Crystal  Space group  System  Functional  Remark  Result
rhombohedral Cu4Pt3  R3m  biaxial ε∥ = +1%, (0001) plane  HSE12s  -  D(E) averaged from about 0.2 eV below to about 0.2 eV above EF 0.323 states/eV per atom
Sn2SeTe  Pmn21  on the lattice of Ge2SeTe  rev-vdW-DF2  -  D(E) averaged from about 0.2 eV below to about 0.2 eV above EF 0.089 states/eV per atom
cubic HgIn7  Fm-3m  -  hybrid DFT (HSE06)  -  D(E) averaged from about 0.2 eV below to about 0.2 eV above EF 0.430 states/eV per atom
tetragonal Al6CrHf  P4/mmm  -  DFT (LDA)  -  D(E) averaged from about 0.2 eV below to about 0.2 eV above EF 0.468 states/eV per atom; spin polarization around the Fermi energy 31.55 %; largest atomic spin magnetic moment 1.357 μB; magnetocrystalline anisotropy energy (positive for an easy axis) 0.020 meV per atom; MCA energy density (+ easy axis, − easy plane) 0.215 MJ/m³; orbital part of the moment on the most strongly magnetic element -0.009 μB
orthorhombic Al5Co2NiPtRu  Amm2  -  DFT-PBEsol  -  D(E) averaged from about 0.2 eV below to about 0.2 eV above EF 0.443 states/eV per atom
tetragonal Cd2S3Sn2Te  P4mm  at the lattice parameters of Pb2Cd2S3Te  DFT-PBEsol  -  D(E) averaged from about 0.2 eV below to about 0.2 eV above EF 0.073 states/eV per atom
cubic Ir7Ti  Fm-3m  -  hybrid DFT (HSE06)  -  D(E) averaged from about 0.2 eV below to about 0.2 eV above EF 0.417 states/eV per atom
cubic mercuric selenide  I-43m  -  DFT (r2SCAN)  -  D(E) averaged from about 0.2 eV below to about 0.2 eV above EF 0.135 states/eV per atom
trigonal CoH6K2Mg  P-3m1  at 7.5 gigapascals  DFT (LDA)  -  D(E) averaged from about 0.2 eV below to about 0.2 eV above EF 0.233 states/eV per atom
cubic CrMn2Pt  Fm-3m  -  hybrid DFT (HSE06)  doubtful: the cells may be in different spin or electronic states, so their differences needn't come from the stated change  D(E) averaged from about 0.2 eV below to about 0.2 eV above EF 0.604 states/eV per atom; spin polarization around the Fermi energy -74.66 %; largest atomic spin magnetic moment 4.229 μB
tetragonal Fe3Pd5Pt2  P4/mmm  -  DFT (r2SCAN)  doubtful  D(E) averaged from about 0.2 eV below to about 0.2 eV above EF 0.701 states/eV per atom
trigonal Ag2CuIn2Ni  P3m1  biaxial ε∥ = -4.5%, (0001) plane  DFT-PBEsol  -  D(E) averaged from about 0.2 eV below to about 0.2 eV above EF 0.303 states/eV per atom; energy difference ΔE with respect to the unstrained lattice 47.83 meV per atom; average in-plane normal stress (+ tensile, − compressive) -10.30 GPa
Ti2SiMoC4  P3m1  -  DFT (LDA)  -  D(E) averaged from about 0.2 eV below to about 0.2 eV above EF 0.293 states/eV per atom
Pt5Mn  P4/mmm  -  OFR2  not the ground state  D(E) averaged from about 0.2 eV below to about 0.2 eV above EF 1.239 states/eV per atom; spin polarization around the Fermi energy 19.93 %; largest atomic spin magnetic moment 3.716 μB
cubic tantalum metal  Im-3m  biaxial ε∥ = +0.5%, (111) plane  DFT (LDA)  -  D(E) averaged from about 0.2 eV below to about 0.2 eV above EF 1.316 states/eV per atom; mean Fermi velocity ⟨vF⟩ 6.185 10⁵ m/s; energy difference ΔE with respect to the unstrained lattice 0.839 meV per atom; average in-plane normal stress (+ tensile, − compressive) 1.448 GPa
cubic Au2InMg  Fm-3m  -  DFT (LDA)  -  D(E) averaged from about 0.2 eV below to about 0.2 eV above EF 0.276 states/eV per atom; mean Fermi velocity ⟨vF⟩ 12.84 10⁵ m/s
rhombohedral C3OV4  R-3m  -  DFT (r2SCAN)  -  D(E) averaged from about 0.2 eV below to about 0.2 eV above EF 0.506 states/eV per atom
rhombohedral AlCu3Ni3Ru  R3m  -  optPBE-vdW  -  D(E) averaged from about 0.2 eV below to about 0.2 eV above EF 0.929 states/eV per atom
Mn2MoN  R3m  +1% biaxial strain in the (11-20) plane  DFT (r2SCAN)  -  D(E) averaged from about 0.2 eV below to about 0.2 eV above EF 0.774 states/eV per atom; mean Fermi velocity ⟨vF⟩ 2.661 10⁵ m/s; spin polarization around the Fermi energy -10.48 %; largest atomic spin magnetic moment 2.794 μB
Pd2Si  P63/mmc  at 15 GPa  DFT-PBEsol  -  D(E) averaged from about 0.2 eV below to about 0.2 eV above EF 0.403 states/eV per atom
monoclinic CoTe4Ti2  C2/m  -  DFT-PBEsol  -  D(E) averaged from about 0.2 eV below to about 0.2 eV above EF 0.712 states/eV per atom; shear modulus (VRH average) 49.11 GPa; VRH-averaged elastic modulus E 122.8 GPa; Poisson's ratio (Hill) 0.250; polycrystalline longitudinal sound velocity 4.454 km s⁻¹; aggregate shear-wave velocity VS 2.571 km s⁻¹
tetragonal Co7Ga  I4/mmm  -  HSEsol  -  D(E) averaged from about 0.2 eV below to about 0.2 eV above EF 0.373 states/eV per atom; spin polarization around the Fermi energy -39.58 %; largest atomic spin magnetic moment 2.005 μB
WAl2  P6422  at 2 GPa  DFT-PBEsol  -  D(E) averaged from about 0.2 eV below to about 0.2 eV above EF 0.729 states/eV per atom
orthorhombic Ca2CoZn2  Immm  at the lattice parameters of Ca2PdZn2  DFT (LDA)  -  D(E) averaged from about 0.2 eV below to about 0.2 eV above EF 0.800 states/eV per atom; largest atomic spin magnetic moment 0.031 μB
rhombohedral C3Ge4Si  R3m  -  DFT (r2SCAN)  -  D(E) averaged from about 0.2 eV below to about 0.2 eV above EF 0.245 states/eV per atom
Ca2Au4GaGe3  P-4m2  -  hybrid DFT (HSE06)  doubtful: the average over energy may be far from the value at the Fermi level itself, and can even change the other way  D(E) averaged from about 0.2 eV below to about 0.2 eV above EF 0.311 states/eV per atom
rhombohedral digadolinium carbide  R-3m  uniaxially strained by -2% along [0001]  PBEsol+SOC  -  D(E) averaged from about 0.2 eV below to about 0.2 eV above EF 0.651 states/eV per atom; largest atomic spin magnetic moment 6.947 μB; magnitude of the largest atomic orbital magnetic moment 0.007 μB
tetragonal Co2CrCuN  P4/mmm  at the lattice parameters of CrCo2PdN  DFT-PBEsol  -  D(E) averaged from about 0.2 eV below to about 0.2 eV above EF 0.881 states/eV per atom; spin polarization around the Fermi energy -23.31 %; largest atomic spin magnetic moment 1.831 μB; magnetocrystalline anisotropy energy (positive for an easy axis) -0.048 meV per atom; MCA energy density (+ easy axis, − easy plane) -0.728 MJ/m³; orbital part of the moment on the most strongly magnetic element -0.015 μB
rhombohedral CSi5Sn4  R3m  biaxial ε∥ = -1%, (11-20) plane  DFT (LDA)  -  D(E) averaged from about 0.2 eV below to about 0.2 eV above EF 0.078 states/eV per atom
trigonal Ag2Cu7  P-31m  -  DFT-PBEsol  -  D(E) averaged from about 0.2 eV below to about 0.2 eV above EF 0.252 states/eV per atom
trigonal Hg2MgS3  P-3m1  at the lattice parameters of MgHg2Se3  PBEsol+D3(BJ)  doubtful: the average over energy may be far from the value at the Fermi level itself, and can even change the other way  D(E) averaged from about 0.2 eV below to about 0.2 eV above EF 0.409 states/eV per atom
tetragonal Ga4SbSe3  I4/mmm  -  DFT-PBEsol  -  D(E) averaged from about 0.2 eV below to about 0.2 eV above EF 0.334 states/eV per atom; shear modulus (VRH average) 31.63 GPa; VRH-averaged elastic modulus E 82.29 GPa; C11 122.8 GPa; C12 37.74 GPa; C13 42.96 GPa